DFT results

24R-carborundum in R3m, No. 160, palladium dopant on a silicon site (Pd_Si) (site 6 of 8), 12.5% Pd by DFT (LDA) → calculated energy separation between the highest filled and lowest empty states 0.000 eV